DFT results

1. Zn2Sn2P2BiSb in No. 1: DFT-r2SCAN theoretical bandgap 0.3 eV
2. 2H-ZnSe, Pt_{Zn} center, 1 in 18: DFT-HSE06 (remark: doubtful) theoretical largest spacing between adjacent energy levels near the Fermi level 1.039 eV; vs measured: undoped ZnSe (wurtzite, P63mc): band gap = 2.8 eV
3. MnPbBr4 in No. 10, isolated sheet, 1 layer: HLE16 max. atomic spin moment m_s 4.653 Bohr magnetons
4. AlZnNi4 in No. 12, (1 0 0)-oriented surface, 7.6 Å film: DFT (LDA) DOS within ~0.2 eV of E_F 1.137 states/eV per atom